First-principles data

Calculations on MgAlIn2 in I-4m2 (-3% biaxial strain in the (001) plane) with HSE06 hybrid DFT (remark: without LO-TO splitting) yield a maximum zone-center phonon frequency (no LO-TO splitting) of 210 1/cm.